Task: estimate the r²SCAN result for a neutral aluminum-on-molybdenum antisite in MoAl12 (Im-3) (52 atoms per supercell).
Answer: average nearest-neighbor outward relaxation at the defect site 0.080 angstrom and maximum displacement of a host atom from its unrelaxed position 0.084 angstrom

Task: estimate the r²SCAN result for a neutral phosphorus-on-antimony antisite (site 2 of 5) in In5AlPSb5 (P1) (36 atoms per supercell).
Answer: average nearest-neighbor outward relaxation at the defect site -0.210 angstrom and maximum displacement of a host atom from its unrelaxed position 0.240 angstrom

Q: What does GGA-PBEsol give for a neutral phosphorus-on-indium antisite (site 4 of 7) in In7AlPAs7 (Pmm2) (32 atoms per supercell)?
A: The average nearest-neighbor outward relaxation at the defect site is -0.136 angstrom and the maximum displacement of a host atom from its unrelaxed position is 0.155 angstrom.

Q: What does r²SCAN give for a neutral carbon vacancy in Ti3NbC2N2 (Cmmm) (32 atoms per supercell)?
A: The average nearest-neighbor outward relaxation at the defect site is 0.066 angstrom and the maximum displacement of a host atom from its unrelaxed position is 0.079 angstrom.

Task: estimate the r²SCAN result for a neutral Si vacancy in ZrWCoSi2 (I-4m2) (25-atom cell).
Answer: average nearest-neighbor outward relaxation at the defect site -0.381 angstrom and maximum displacement of a host atom from its unrelaxed position 1.108 angstrom

Task: estimate the r²SCAN result for a neutral calcium-on-copper antisite (5-fold site) in CaCu2P2 (P4/nmm) (30 atoms per supercell) (remark: doubtful: the cell, or its vacuum, may be too small for this result).
Answer: average nearest-neighbor outward relaxation at the defect site 0.345 angstrom and maximum displacement of a host atom from its unrelaxed position 0.453 angstrom

Task: estimate the r2SCAN+rVV10 result for a neutral O vacancy in PbO (I4/m) (24-atom cell).
Answer: average nearest-neighbor outward relaxation at the defect site -0.188 angstrom and maximum displacement of a host atom from its unrelaxed position 0.241 angstrom

Task: estimate the r²SCAN result for a neutral titanium-on-strontium antisite in SrTiF5 (C2/c) (28 atoms per supercell).
Answer: average nearest-neighbor outward relaxation at the defect site -0.177 angstrom and maximum displacement of a host atom from its unrelaxed position 0.385 angstrom

Task: estimate the GGA-PBEsol result for a neutral manganese vacancy in spinel Yb2MnSe4 (28 atoms per supercell).
Answer: average nearest-neighbor outward relaxation at the defect site 0.096 angstrom and maximum displacement of a host atom from its unrelaxed position 0.097 angstrom

Task: estimate the GGA-PBEsol result for a neutral palladium vacancy (site 1 of 2) in Pd2SnTe3Se3 (Cm) (27 atoms per supercell) (remark: doubtful: the cell, or its vacuum, may be too small for this result).
Answer: average nearest-neighbor outward relaxation at the defect site 0.122 angstrom

Task: estimate the r²SCAN result for a neutral hafnium vacancy in Hf4NbN4 (I4/m) (36 atoms per supercell).
Answer: average nearest-neighbor outward relaxation at the defect site 0.070 angstrom and maximum displacement of a host atom from its unrelaxed position 0.102 angstrom

Q: What does r²SCAN give for a neutral strontium vacancy in Ba3Sr3AgZn2 (P31m) (27 atoms per supercell)?
A: The average nearest-neighbor outward relaxation at the defect site is 0.360 angstrom and the maximum displacement of a host atom from its unrelaxed position is 0.555 angstrom.

Q: What does GGA-PBEsol give for a neutral bismuth vacancy in RaMn2Bi2 (I4/mmm) (25 atoms per supercell)?
A: The average nearest-neighbor outward relaxation at the defect site is -0.440 angstrom and the maximum displacement of a host atom from its unrelaxed position is 0.450 angstrom.

Task: estimate the r²SCAN result for a neutral P-on-As antisite (site 4 of 5) in InAl7PAs7 (Cm) (32-atom cell).
Answer: average nearest-neighbor outward relaxation at the defect site -0.051 angstrom and maximum displacement of a host atom from its unrelaxed position 0.064 angstrom

Task: estimate the r2SCAN+D3(BJ) result for a neutral Te vacancy in HfSnS2Te2 (P-3m1) (24-atom cell).
Answer: average nearest-neighbor outward relaxation at the defect site -0.026 angstrom and maximum displacement of a host atom from its unrelaxed position 0.056 angstrom

Task: estimate the r²SCAN result for a neutral Ni vacancy (next to 4 Co, 2 Fe, 4 Ni and 2 Pd) in FeCo2PdNi4 (P-4m2) (32-atom cell).
Answer: average nearest-neighbor outward relaxation at the defect site -0.017 angstrom and maximum displacement of a host atom from its unrelaxed position 0.072 angstrom